Y7Pd2Zn (space group P4/mbm) by r²SCAN => mean Bader charge (Y) 0.99 e, mean Bader charge (Pd) -2.38 e, mean Bader charge (Zn) -2.16 e
LaPd4Sb (space group Cmmm) by r²SCAN (remark: metallic, and in good metals electrons carry most of the heat) => bulk over shear modulus 3.30, longitudinal sound speed 4.30 km/s, transverse sound speed 2.00 km/s, mean sound speed 2.25 km/s, Debye temperature 249 K, minimum lattice thermal conductivity 0.64 W/(m K)
Ba2CeCu2S5 (space group C2/m) by r²SCAN => electron density of states mass 22 m_e, effective density of conduction states at 300 K 2.5e+21 per cm³, distance to the next conduction band 0.00 eV, hole mass 1.6 m_e, hole density of states mass 2.6 m_e, effective density of valence states at 300 K 1e+20 per cm³
TiTe (titanium(II) telluride) (space group I4_1md) by HSE => calculated band gap 0.00 eV